compound  space group  expt.  method  result
Ba1 K1 Nb1 Se4  P2_1/m  -  r²SCAN+rVV10  nearest neighbours (Nb–Se) 2.39 Å; nearest neighbours (Ba–Se) 3.28 Å; nearest neighbours (K–Se) 3.33 Å
Cl2 Ge1 Te1  Pnna  -  r²SCAN+rVV10  mean Bader charge (Ge) 1.15 e; mean Bader charge (Te) -0.10 e; mean Bader charge (Cl) -0.52 e
C2H6BaN8O4  C2/c  -  r²SCAN+rVV10  hole mass (along b) 3.4 m_e; hole mass (at 3° from a) 5.1 m_e; hole mass (at 3° from the normal to the ab plane) 26 m_e
B2 Sn1 Ta3  P6_3/mmc  -  DFT (r2SCAN)  bulk modulus 195 GPa
Rh2 Sc1 Ti1  P4/mmm  -  DFT (r2SCAN)  reflectance (450 nm) 43 %; reflectance (550 nm) 43 %; reflectance (633 nm) 48 %; reflectance (650 nm) 49 %
magnesium orthosilicate  I-42d  Mg2SiO4 (forsterite, Pnma): bulk modulus = 127.5 GPa (ultrasonic)  DFT (r2SCAN)  gap slope with pressure 183 meV/GPa; computed gap slope with log volume -10.6 eV; computed least direct gap slope with log volume -12.6 eV; hydrostatic bulk modulus 57.9 GPa
MnCrV4O12  P1  -  r²SCAN+U  elastic constant (C45) -2.0 GPa; elastic constant (C46) -2.8 GPa; elastic constant (C56) 0.9 GPa
Ag2 In1 S4 Sr1  I-42m  -  DFT (r2SCAN)  colour CIELAB (L*) 54; colour CIELAB (a*) -2; colour CIELAB (b*) -7; colour CIELAB (C*) 7